| compound | symmetry | case | functional | remark | result |
|---|---|---|---|---|---|
| gas-phase ligand exchange RuCp2 + AlH3 → RuHCp + AlH2Cp | - | - | PBE0-D3(BJ)//ωB97X-D3(BJ) | not checked against measurements; one step's saddle wasn't found in DFT | singlet TS enthalpy at 298 K with respect to the isolated reactants (step 1 of 2) 62.5 kJ mol⁻¹ |
| the reaction Me-amd* → CH3NC(CH3)NCH2* + H* on Co/Si-terminated CoSi(100) | - | Me-amd: N,N'-dimethylacetamidinate | harmonic transition-state theory on optB88-vdW//rev-vdW-DF2 | the same calculation in rev-vdW-DF2 missed its lab check on barriers | base-10 logarithm of the forward reaction rate constant in s⁻¹ at 200 °C 5.5; base-10 logarithm of the forward reaction rate constant in s⁻¹ at 300 °C 6.7; base-10 logarithm of the forward reaction rate constant in s⁻¹ at 400 °C 7.6; log10 of the site-normalized backward rate constant in s⁻¹ at unit coverages, 300 °C 9.7 |
| monoclinic InGaZnO<sub>4</sub> | P2/m | sulfur substituting for oxygen, Ga and Zn ordered in rows, charge +1, spin 1/2, on the O site with 2 Ga and 2 Zn at a mean 2.03 Å, about Cs symmetry, nucleus: Zn with 4 O at 1.91 to 2.02 Å and 1 S at 2.46 Å, 2.46 Å from the atom with the most spin | PBEsol on HSE06 geometries | this charge is never the stable one; the isotropic part lacks core polarization | ⁶⁷Zn isotropic hyperfine interaction A<sub>iso</sub> -15.5 MHz; ⁶⁷Zn dipolar hyperfine coupling T (A∥ = a<sub>iso</sub> + 2T) 6.64 MHz |
| a-HfO<sub>2</sub> with a surface OH coverage of 6.7 per nm² | - | reaction [C5H7O2]* + HfCp2Me2 → Me* + [C5H7O2]Hf(C5H5)2Me* (HfCp2Me2 = bis(cyclopentadienyl)dimethylhafnium) at a full inhibitor layer of acetylacetone (enol) (bound by Hacac + OH* → C5H7O2* + H2O; 3.3 per nm²), 1.19 nm² cell, gas at 10 Pa | transition-state theory on ωB97M-V//r2SCAN+rVV10 | not checked against measurements; a higher saddle may lie on the way; a product has no bond to the surface, and might desorb; an unconfirmed saddle; one patch of a glass that a learned potential made; the product can fall back, so it assumes a further step that takes 1 s; with estimated vibrations | log10 of the net rate per site in s⁻¹ at 150 °C, for this reaction in the absence of competing ones -15.6; log10 of the net rate per site in s⁻¹ at 250 °C, for this reaction in the absence of competing ones -13.7; log10 of the net rate per site in s⁻¹ at 350 °C, for this reaction in the absence of competing ones -13.9 |
| adsorbate-free TiN(100) paired with non-crystalline SiO<sub>2</sub> bearing 4.1 OH per square nanometre | - | initial uptake of tricarbonyl(1,3-cyclohexadiene)ruthenium after the inhibitor acetic acid (100 Pa; a full layer wherever it stays), precursor at 10 Pa | transition-state theory on optB88-vdW//r2SCAN+rVV10 (no better than guessing on published processes) | r2SCAN+rVV10 missed its lab check on sticking probabilities; first steps on ideal surfaces, not a film's selectivity; one patch of a glass that a learned potential made; the slab has a lower form; this approach missed its lab check on selectivity; uptake on TiN(100) may be too low | log₁₀ of the uptake selectivity ratio, TiN(100) over SiO<sub>2</sub>, at 150 °C -30.5 |
| Cl at the 70° (10 -6 -4 1)/(8 -6 -2 -9) asymmetric GB in hcp Ru | - | lowest arrangement found, 3.97 solute atoms per nm² | RPBE | not checked against measurements; the solute changed the boundary's structure | Ē_seg per solute atom from the most stable bulk Ru site, negative if bound -3.46 eV |
| gaseous Sn(NH2)3 | - | name: triamidotin | CCSD(T)//ωB97X-D3(BJ) | not checked against measurements | ionization energy without geometry relaxation 7.37 eV; EA_v 1.47 eV; AEA 2.08 eV; vertical detachment energy (VDE) of the anion 2.46 eV |
| 4H-SiC | P63mc | F on C's site next to a vacancy of C, 4H polytype, charge -1, C1 symmetry, atom: the defect's F, with 1 Si as neighbours | r2SCAN | - | Einstein frequency along the stiffest axis (all other atoms fixed) 650 1/cm; single-atom vibrational frequency along the axis of intermediate stiffness with all other atoms frozen 257 1/cm; single-atom vibrational frequency in the softest direction with all other atoms frozen 237 1/cm |
| polar o-HfO<sub>2</sub> co-doped with cation-site Nb (6.25%) and anion-site N (3.12%) | - | stress-free, one quasi-random Hf30Nb2O62N2 cell, uniform polarization reversal through the tetragonal structure | HSE06 on r2SCAN+rVV10 geometries | not checked against measurements; the tetragonal structure is distorted | energy barrier for polarization reversal 67.6 meV per formula unit |
| SiCl2I adsorbed on Ru/Si-terminated CsCl-type RuSi(110) | - | - | RPBE//rev-vdW-DF2 | the same calculation in rev-vdW-DF2 missed its lab check | formation energy with HCl(g), SiH<sub>4</sub>(g), HI(g) and H<sub>2</sub>(g) as reference species -2.85 eV |
| β-Si<sub>3</sub>N<sub>4</sub>(0001) with NH<sub>2</sub> and NH coverages of 6.0 and 6.0 nm⁻² | - | band of the rock of NH2 bonded to Mo (one mode per cell) at the reacting site after the step N-MoF5* + NH3 → N-MoF4(NH2)* + HF (earlier: MoF6 binds at N-H and loses F as HF; one surface proton had also moved), 1.5 nm² cell | rev-vdW-DF2 | such values missed their lab check in r2SCAN+rVV10; the product may have lower forms | harmonic vibrational frequency 698 1/cm |
| decomposition of surface-bound CHCHC to surface-bound CCHC and hydrogen adatom on Ir(211) | - | - | r2SCAN+rVV10//rev-vdW-DF2 | not checked against measurements | reaction energy at infinite separation of the adsorbed species 0.25 eV |
| S/RuAl(110) with 1.0 S atoms nm⁻² adsorbed on the originally clean surface | - | removal of one surface atom as Ru(g), 1.00 nm² cell | rev-vdW-DF2//r2SCAN+rVV10 | not checked against measurements; an upper bound; r2SCAN+rVV10's magnetism here may be an artefact | lowest removal energy found among the sites, with any ligands supplied by the surface 8.06 eV |
| Al adatom on Al-terminated L12 Al3Zr(110) | - | ideal cut, lowest-energy termination | r2SCAN | not checked against measurements | effective formation energy with chemical potentials set by the stoichiometric bulk crystal at 300 °C 0.45 eV |
| monoclinic ordered In<sub>0.125</sub>Al<sub>0.875</sub>N | Cm | lithium interstitial, an ordered alloy | HSE06 | a lower state may be missing; this method missed its lab check | most positive stable charge state 1 e; minimum stable charge state 0.00 e |
| amorphous In-Ga mixed oxide with a molar In-to-Ga ratio of 1:5 | - | Ga atom (bonded to 5 O; 3.82 Å from the defect) at interstitial H (charge -1; as H on metal; nearest metals Ga at 1.6 Å, Ga at 2.6 Å, Ga at 3.1 Å, Ga at 3.2 Å and Ga at 3.3 Å) | r2SCAN | not checked against measurements; a learned potential made the glass; usually not the lowest form at this charge; without the cell's charged background, about 0.2 eV higher per unit of positive charge; with the core hole its sign may differ | ΔE<sub>B</sub>(Ga 1s, initial state) with respect to the pristine-film Ga average -0.05 eV; defect-induced initial-state shift in the Ga 1s binding energy of the same atom -0.10 eV |
| hydroxylated alpha-phase Al<sub>2</sub>O<sub>3</sub> (0001) with 15.3 × 10¹⁴ bridging OH groups per cm² | - | surface Al atom (bonded to 5 O; 1.4 Å below the adsorbate-free surface's top heavy atom) beside the adsorbed product of the step O-MoCl4* + H2O → O-MoCl3(OH)* + HCl (earlier: MoCl5 binds at O-H and loses Cl as HCl), coverage 0.73 per nm² | r2SCAN ΔSCF on r2SCAN+rVV10 geometries | its lab check passed, but had no case like this; its calibration, in a metal, may not carry over; the product may have lower forms | E<sub>B</sub>(Al 2p3/2) (adsorbate-free surface E<sub>vac</sub> = 0, calibrated to one experimental line) 77.89 eV |
| aqueous species Ru(C<sub>7</sub>H<sub>3</sub>NO<sub>4</sub>)(H<sub>2</sub>O)<sub>3</sub>⁺ | - | distorted octahedral, doublet, ligand bound by 2 carboxyl O and 1 ring N; ligand, in any protonation state: dipicolinate | ωB97M-V/SMD//B3LYP-D4 with no outer waters | - | highest occupied molecular orbital (HOMO) energy -9.559 eV; LUMO energy (may be a diffuse state) -1.241 eV; gas-to-solution transfer energy (continuum solvent model) -409.7 kJ mol⁻¹; dipole moment about the center of mass 7.29 D |
| system of two uncharged Be atoms in free space | - | lowest electronic state found, spin-unrestricted | scalar-relativistic r2SCAN | - | net unpaired electron count at an internuclear distance of 1.2 Å 2; net unpaired electron count at an internuclear distance of 1.3 Å 2; net unpaired electron count at an internuclear distance of 1.4 Å 2; net unpaired electron count at an internuclear distance of 1.5 Å 2; net unpaired electron count at an internuclear distance of 1.6 Å 2; net unpaired electron count at an internuclear distance of 1.8 Å 2 |
| reaction CO* → C* + O* on Si-terminated PtSi(011) (axes b < a < c) | - | - | rev-vdW-DF2 | not checked against measurements; the surface itself rearranges | reaction energy at infinite separation of the adsorbed species 0.87 eV |
| tetragonal (P42/nmc) ZrO2 with Ga on 12.5% of the cation sites and Nb on 12.5% of the cation sites | - | stress-free, one quasi-random Zr24Ga4Nb4O64 cell | LDA | the same calculation in r2SCAN+rVV10 missed its lab check; the tetragonal cell is distorted, and is tetragonal only on average; the cell is held, and may deform if free; linear only in small fields | tr(ε^S)/3 (static, relative) 38.6; smallest principal value of ε<sub>r</sub>^S (static) 19.2; intermediate principal low-frequency dielectric constant at constant strain, ionic plus electronic 45.7; highest principal component of the static clamped-strain permittivity 50.9 |
| I atom transfer from adsorbed SiI<sub>2</sub> to the Si-terminated C54-TiSi<sub>2</sub>(111) surface, leaving SiI* | - | - | harmonic transition-state theory on rev-vdW-DF2 | this method missed its lab check on barriers | base-10 logarithm of the forward reaction rate constant in s⁻¹ at 200 °C 8.3; base-10 logarithm of the forward reaction rate constant in s⁻¹ at 300 °C 9.1; base-10 logarithm of the forward reaction rate constant in s⁻¹ at 400 °C 9.6; log10 of the site-normalized backward rate constant in s⁻¹ at unit coverages, 300 °C 7.8; log10 of the reaction probability per gas-surface collision at 300 °C 0.0 |
| aqueous cleavage of the Si-O bond of Si(OSiH3)(OH)2-OSiH3 (a cluster model of SiO2) by water (helped by acetic acid) | - | 3 further explicit waters, etchant at 1 mol/L, associative path | ωB97M-V/SMD//B3LYP-D4 | this method missed its lab check; the change with temperature is unreliable | Gibbs free energy barrier at 80 °C (largest rise from the reactants or any preceding minimum) 92.5 kJ mol⁻¹; lg(k/s⁻¹) per bond from Eyring theory at 80 °C and c(etchant) = 1 mol/L -0.8 |
| dissociative (e,2e) reaction of gas-phase SbH<sub>2</sub>F leading to neutral SbH<sub>2</sub> and the F⁺ ion | - | - | PBE0-D3(BJ)//ωB97X-D3(BJ) | not checked against measurements | thermochemical reaction threshold ΔE(0 K) 21.62 eV |